{"formula": "low-density a-InGaZnO₄ (ρ = 5.24 g/cm³)", "case": "O atom (bonded to 1 In, 1 Ga and 1 Zn; 3.49 Å from the defect) at an O vacancy holding one H (charge +1; as H on metal; the missing O was bonded to 1 In, 1 Ga and 1 Zn; nearest metals Ga at 1.5 Å, Zn at 2.4 Å, In at 3.3 Å, Zn at 3.4 Å and Zn at 3.4 Å)", "xc": "DFT (r2SCAN)", "remark": "not checked against measurements; a learned potential made the glass; without the cell's charged background, about 0.2 eV higher per unit of positive charge; with the core hole its sign may differ", "initial-state O 1s binding-energy shift (relative to its element's mean in the defect-free film) [eV]": -0.23, "initial-state O 1s binding-energy shift (relative to the same atom without the defect) [eV]": -0.15}